DFT results

Crystal, Symmetry, Functional, E above hull [meV/atom], E_coh [eV atom⁻¹], D_calc [g/cm3], Energy of formation including the spin-orbit interaction [eV atom⁻¹]
HgPoI, C2/m, r2SCAN+rVV10, 33, 1.75, 7.73, -0.174